Simulation summary

## orthorhombic Ca3Pt3Al (Cmcm, no. 63)
DFT-r2SCAN results
L*: 73
CIELAB a* (+ red, − green): 7
CIELAB b*: 10
CIELAB chroma C*: 13

## tetragonal Mg9InBi2 (P4/mmm, no. 123)
DFT-r2SCAN results
L*: 88
CIELAB a* (+ red, − green): -1
CIELAB b*: -3
CIELAB chroma C*: 3

## orthorhombic FeNi3 (Cmmm, no. 65)
DFT-r2SCAN results
L*: 84
CIELAB a* (+ red, − green): 2
CIELAB b*: 3
CIELAB chroma C*: 3

## cubic La4Pd12Ag (Im-3m, no. 229)
DFT-r2SCAN results
L*: 75
CIELAB a* (+ red, − green): 1
CIELAB b*: -3
CIELAB chroma C*: 3

## tetragonal Rh2GaSi (P4/mmm, no. 123)
DFT-r2SCAN results
L*: 76
CIELAB a* (+ red, − green): 2
CIELAB b*: 1
CIELAB chroma C*: 2

## CrB-type PrGa
DFT-r2SCAN results
L*: 72
CIELAB a* (+ red, − green): 2
CIELAB b*: 0.00
CIELAB chroma C*: 2

## orthorhombic Li2MgSbS4 (Imma, no. 74)
DFT-r2SCAN results
L*: 55
CIELAB a* (+ red, − green): -2
CIELAB b*: -2
CIELAB chroma C*: 3

## Ni2AuTe3 (P-3m1)
DFT-r2SCAN results
L*: 82
CIELAB a* (+ red, − green): 0.00
CIELAB b*: 3
CIELAB chroma C*: 3

## Ta5NbMn4 (P4/mmm)
DFT-r2SCAN results
L*: 80
CIELAB a* (+ red, − green): 0.00
CIELAB b*: -1
CIELAB chroma C*: 1

## orthorhombic ordered CuSb0.5As0.5 (Amm2, no. 38)
DFT-r2SCAN results
L*: 83
CIELAB a* (+ red, − green): -3
CIELAB b*: 6
CIELAB chroma C*: 7

## orthorhombic Sr5LaIn6 (Cmmm, no. 65)
DFT-r2SCAN results
L*: 83
CIELAB a* (+ red, − green): -1
CIELAB b*: 1
CIELAB chroma C*: 2

## orthorhombic In2Sn2Bi3 (Cmmm, no. 65)
r2SCAN+rVV10 results
L*: 94
CIELAB a* (+ red, − green): 0.00
CIELAB b*: 1
CIELAB chroma C*: 1

## BaMg4Si3 (P4/mmm)
DFT-r2SCAN results
L*: 76
CIELAB a* (+ red, − green): -1
CIELAB b*: -3
CIELAB chroma C*: 3

## tetragonal Hf2Ru3Ga (P4/mmm, no. 123)
DFT-r2SCAN results
L*: 75
CIELAB a* (+ red, − green): -1
CIELAB b*: -2
CIELAB chroma C*: 2

## monoclinic ordered Sr0.5Ca0.5YTe2 (P2/m, no. 10)
r2SCAN+rVV10 results
L*: 42
CIELAB a* (+ red, − green): 2
CIELAB b*: -15
CIELAB chroma C*: 15

## monoclinic La4Rh2Pd5 (P2/m, no. 10)
DFT-r2SCAN results
L*: 75
CIELAB a* (+ red, − green): 0.00
CIELAB b*: 1
CIELAB chroma C*: 1

## cubic Pd7Zn (Fm-3m, no. 225)
DFT-r2SCAN results
L*: 85
CIELAB a* (+ red, − green): 2
CIELAB b*: 5
CIELAB chroma C*: 5

## orthorhombic ScNi2In (Pmma, no. 51)
DFT-r2SCAN results
L*: 80
CIELAB a* (+ red, − green): 0.00
CIELAB b*: 3
CIELAB chroma C*: 3

## cubic LiScMgPt (F-43m, no. 216)
DFT-r2SCAN results
L*: 77
CIELAB a* (+ red, − green): -10
CIELAB b*: 8
CIELAB chroma C*: 13

## monoclinic Mg8Au2In (C2/m, no. 12)
DFT-r2SCAN results
L*: 92
CIELAB a* (+ red, − green): 0.00
CIELAB b*: 1
CIELAB chroma C*: 1

## orthorhombic La2AlSn (Amm2, no. 38)
DFT-r2SCAN results
L*: 75
CIELAB a* (+ red, − green): -3
CIELAB b*: 0.00
CIELAB chroma C*: 3

## tetragonal Ta2NbCr (P4/mmm, no. 123)
DFT-r2SCAN results
L*: 78
CIELAB a* (+ red, − green): 1
CIELAB b*: 0.00
CIELAB chroma C*: 2

## tetragonal Sr2Cu4AuGe3 (P-4m2, no. 115)
DFT-r2SCAN results
L*: 80
CIELAB a* (+ red, − green): 0.00
CIELAB b*: 9
CIELAB chroma C*: 9

## rhombohedral Zr2NbMoC4 (R3m, no. 160)
DFT-r2SCAN results
L*: 72
CIELAB a* (+ red, − green): 2
CIELAB b*: 6
CIELAB chroma C*: 6

## tetragonal Zr2InBi2 (P4/mbm, no. 127)
r2SCAN+rVV10 results
L*: 76
CIELAB a* (+ red, − green): 3
CIELAB b*: -1
CIELAB chroma C*: 3

## monoclinic La4Bi3N2 (C2/m, no. 12)
r2SCAN+rVV10 results
L*: 64
CIELAB a* (+ red, − green): -2
CIELAB b*: -1
CIELAB chroma C*: 2

## Cu8Zn (I4/mmm)
DFT-r2SCAN results
L*: 86
CIELAB a* (+ red, − green): 4
CIELAB b*: 9
CIELAB chroma C*: 10

## orthorhombic Sc2ZrPd4Si4 (Immm, no. 71)
DFT-r2SCAN results
L*: 75
CIELAB a* (+ red, − green): 1
CIELAB b*: 2
CIELAB chroma C*: 2

## orthorhombic BaGe6 (Cmcm, no. 63)
DFT-r2SCAN results
L*: 78
CIELAB a* (+ red, − green): -1
CIELAB b*: -4
CIELAB chroma C*: 4

## Nb2ZnIn (P4/mmm)
DFT-r2SCAN results
L*: 75
CIELAB a* (+ red, − green): 1
CIELAB b*: -1
CIELAB chroma C*: 2

## orthorhombic Ni2PtGe (Cmcm, no. 63)
DFT-r2SCAN results
L*: 79
CIELAB a* (+ red, − green): 2
CIELAB b*: 7
CIELAB chroma C*: 7

## Mg2Rh2Al (P4/mbm)
DFT-r2SCAN results
L*: 78
CIELAB a* (+ red, − green): -2
CIELAB b*: 4
CIELAB chroma C*: 5